DFT results

compound  space group  system  functional  remark  result
Pt2Al3  P-3m1  aluminum-site zirconium (6-fold site), 1/18 substitution  PET-OMAD-S (machine-learned potential)  -  energy of substitution 0.85 eV
Rh2ZnGe  P4/mmm  -  DFT (PBEsol)  -  wavenumber of the lowest-lying optical phonon at the Brillouin zone centre (negative if imaginary) 99.92 cm-1
Ti2Co  Fd-3m  titanium-site magnesium (6-fold site), 1/16 substitution  DFT (PBEsol)  -  D(E) averaged from about 0.4 eV below to about 0.4 eV above E_F 1.234 states/eV per atom
BaPtZn  P63/mmc  barium-site lanthanum, 1/8 substitution  r²SCAN+SOC  doubtful  D(E) averaged from about 0.4 eV below to about 0.4 eV above E_F 0.453 states/eV per atom
delafossite ScCuO2  R-3m  scandium-site lead, 1/13 substitution  r²SCAN+rVV10  -  total magnetization of the cell 1 μB; highest spin moment of any atom 0.145 μB
Ca2Mg2SiGe  Imma  -  HSE06 hybrid DFT  -  energy of mixing ΔE_mix (reference states: CaMgGe and CaMgSi, both in space group P4/nmm) 0.150 meV/atom
MnPt2Cu6(100) slab  C2/m  5.3 Å slab  DFT-LDA  not the ground state; doubtful: it includes the strain energy of another functional's geometry  surface energy per unit area 2.46 J/m^2
Mg2Pt9Ag  P4/mmm  Li substituting for Mg, 1 in 4  r²SCAN+SOC  -  D(E) averaged from about 0.4 eV below to about 0.4 eV above E_F 0.745 states/eV per atom
Li4Cd2Si2SeS5Te2  P1  -  MACE-MPA-0 (machine-learned potential)  -  mean atomic volume 23.7 A^3/atom
Hf2PdCu2  P4/mbm  palladium-site cadmium, 1/6 substitution  r2SCAN meta-GGA  -  D(E) averaged from about 0.4 eV below to about 0.4 eV above E_F 0.712 states/eV per atom
AlIn2B3P3Sb3  P31m  -  HSE06 hybrid DFT  -  formation energy from the elements 0.00 eV per atom
BaSr3Mg2Si4O14  Cm  -  HSE06 hybrid DFT  -  formation energy from the elements -3.14 eV per atom